r2SCAN+rVV10 gives monoclinic Na$_{2}$CdUTe$_{4}$ (P2/m) an atomic volume of 30.9 Å^3/atom.

r2SCAN gives tetragonal KLaTiO$_{4}$ (P4/nmm) an ab-plane hole mass of 5.9 m0 and a c-axis hole mass m$_{h}$,c of 29 m0.

r2SCAN predicts that SrMg2Ga4Al (R-3m) has a reflectivity (450 nm) of 75 %, a reflectivity (550 nm) of 76 %, a reflectivity (633 nm) of 74 % and a reflectivity (650 nm) of 74 %.

r2SCAN gives tetragonal La$_{2}$Pd$_{4}$ZnAl$_{3}$ (P$\bar{4}$m2) a Zn quadrupolar coupling constant C$_{Q}$ (absolute value) of 12.0 MHz and a highest ν$_{NQR}$(Zn) of 3.61 MHz.

r2SCAN gives orthorhombic Au$_{3}$Ge (Pmm2) a main component V$_{zz}$ of the EFG tensor at Ge of 1.13 ×10²¹ V/m², an EFG asymmetry parameter η at the Ge site of 0.86, a Ge quadrupolar coupling constant C$_{Q}$ (absolute value) of 5.34 MHz and a highest ν$_{NQR}$(Ge) of 0.835 MHz.

r2SCAN+rVV10 predicts that C40H24CuN6O6 (P-1) has a shear modulus μ of 5.4 GPa, a tensile modulus of 14.8 GPa, a Poisson ratio of 0.36, a density ρ of 1.53 g cm⁻³, a bulk modulus under hydrostatic loading of 12.6 GPa and a universal anisotropic index of 13.

r2SCAN+rVV10 gives trigonal AuSbTe (P3m1) an Au 5d partial density of states at the Fermi level per eV per Au atom of 0.11, a Sb 5s partial density of states at the Fermi level per eV per Sb atom of 0.048, a Sb 5p partial density of states at the Fermi level per eV per Sb atom of 0.48, a Te 5s partial density of states at the Fermi level per eV per Te atom of 0.026 and a Te 5p partial density of states at the Fermi level per eV per Te atom of 0.34.

HSE06 predicts that rhombohedral Cs$_{4}$PmAc$_{3}$S$_{8}$ (R$\bar{3}$m) (remark: 4f levels left out) has a computed band gap in the presence of spin-orbit coupling of 3.30 eV.

r2SCAN gives SnNb5Se8 (C2/m) a shear modulus μ of 33.5 GPa, a tensile modulus of 86.9 GPa, a Poisson ratio of 0.30, a density ρ of 6.87 g cm⁻³, a bulk modulus under hydrostatic loading of 70.6 GPa and a universal anisotropic index of 1.1.

r2SCAN gives orthorhombic ZrPtSi$_{2}$ (Cmcm) a bulk modulus B$_{0}$ of 169 GPa.

r2SCAN+rVV10 predicts that Ga2GeTe4 (I-4) has a Ga–Te nearest-neighbor distance of 2.63 angstrom and a Ge–Te nearest-neighbor distance of 2.91 angstrom.

HSE06 gives triclinic AuCm$_{3}$O$_{6}$ (P$\bar{1}$) a computed E$_{g}$^dir of 2.86 eV and a computed band gap in the presence of spin-orbit coupling of 2.32 eV.